First-principles data

Pd2S (Cmcm), (010) surface; DFT (r2SCAN); specific surface energy 0.07 J m-2
monoclinic Sr₅Ba₂B₄S₁₃ (C2/c), (010) slab; r2SCAN+rVV10; specific surface energy 0.37 J m-2
monoclinic Ta₃YN₆ (P2₁/m), (101) slab; DFT (r2SCAN); specific surface energy 0.92 J m-2
tetragonal ZnCa₂AsN (P4/mmm), (101) slab; DFT (r2SCAN); specific surface energy 0.77 J m-2
AgZnAl2 (R3m), (10-14) surface; DFT (r2SCAN); specific surface energy 0.76 J m-2
monoclinic HgTeSe₂ (C2/m), (201) slab; r2SCAN+rVV10; specific surface energy 0.29 J m-2
cubic ReWV₂ (Fm-3m), (211) slab; DFT (r2SCAN); specific surface energy 3.65 J m-2
Na3GdBr6 (P21/c), (10-2) surface; r2SCAN+rVV10; specific surface energy 0.27 J m-2
tetragonal Pt₄Ni₃Ta (I4/mmm), (116) slab; DFT (r2SCAN); specific surface energy 2.09 J m-2
tetragonal MoB, (001) slab; DFT (r2SCAN); specific surface energy 2.90 J m-2
InAl2As3 (Cc), (021) surface; DFT (r2SCAN); specific surface energy 0.92 J m-2
G-phase Ni₁₆Ti₆Ge₇, (111) slab, no spin; DFT (r2SCAN); specific surface energy 2.06 J m-2
trigonal V₂MnBaNa₂O₈ (P-3), (11-20) slab; r2SCAN+U; specific surface energy 0.73 J m-2
SrIn2O4 (Pnma), (410) surface; r2SCAN+rVV10; specific surface energy 1.48 J m-2
monoclinic AlMgLiSe₃ (Cm), (112) slab; DFT (r2SCAN); specific surface energy 0.55 J m-2
cubic GaBa₃O (Pm-3m), (210) slab; DFT (r2SCAN) (remark: perhaps lowered by a distortion); specific surface energy 0.46 J m-2
orthorhombic In₄PtSr (Cmcm), (010) slab; DFT (r2SCAN); specific surface energy 0.79 J m-2
tetragonal Pt₂CoFe (P4/mmm), (221) slab; DFT (r2SCAN); specific surface energy 2.27 J m-2
hexagonal Co₃Ta₂Si (P6₃/mmc), (10-12) slab; DFT (r2SCAN); specific surface energy 2.91 J m-2
orthorhombic GaAu₂ (Cmc2₁), (150) slab; DFT (r2SCAN); specific surface energy 0.69 J m-2
monoclinic Rh₃ThAs₂ (C2/m), (001) slab; DFT (r2SCAN); specific surface energy 1.48 J m-2
hexagonal In₃Rh₂Er₃ (P-62m), (11-21) slab; DFT (r2SCAN); specific surface energy 1.12 J m-2
orthorhombic InCu₃ (Pmmn), (001) slab; DFT (r2SCAN); specific surface energy 0.98 J m-2
TaVC (P2/m), (10-1) surface; DFT (r2SCAN); specific surface energy 3.00 J m-2